First-principles data

compound; symmetry; case; method; volume [Å³ per atom]
Tm12Fe3In2; I4/mmm; -; GGA-PBE; 25.3
TiSi3O8; Cmmm; -; GGA-PBEsol; 8.5
WMo2Si6; C222; biaxially strained by -3% in the (001) plane; PET-MAD-S 1.6 (machine-learned potential); 12.7
CdCu3O4; Pm; biaxially strained by +2.4% in the (001) plane; PET-OMat-S (machine-learned potential); 12.7
Pb3SnRu2O9; P4/mmm; biaxially strained by +1% in the (100) plane; PET-OMat-S (machine-learned potential); 13.3
Ga2AlSbAs2; P3m1; -; vdW-DF-C09; 25.5
TaNbCN; P3m1; -; GGA-PBE; 11.2
PdCo3Ge2Si2; Pm; -; MACE-MPA-0 (machine-learned potential); 13.2
Ga2AlN3; P3m1; under 12 GPa; CHGNet 0.3.0+D3(BJ) (machine-learned potential); 10.5
TiNbCN; Cm; -; r²SCAN; 10.4
Rb2AgInF6; Fm-3m; -; r²SCAN; 17.5
LiIr2Sn; Fm-3m; -; PET-MAD-S 1.6 (machine-learned potential); 14.6